Measurements on Ru (P63/mmc) find a transverse speed of sound of 3668 m/s, or 3.668 km/s (polycrystal, 293 K) and a Debye temperature of 600 K (0 K). DFT-r2SCAN predicts that Ru (Fm-3m) has a polycrystalline shear wave velocity of 3.944 km/s and a Debye temperature (elastic) of 546.5 K.